Calculations on O-site N in amorphous In-Ga mixed oxide ([In]:[Ga] = 2:1) (at an O site originally bonded to Ga at 1.87 Å, Ga at 1.92 Å, In at 2.24 Å, Fermi level at the conduction band minimum, against ½N2 and ½O2) with DD-PBE0 (remark: a learned potential made the glass; not checked against measurements, and a related check on crystals missed; a single hole may be bound too weakly; one site in one model; may include the glass's own relaxation) yield a formation energy (charge 0) of 4.89 eV.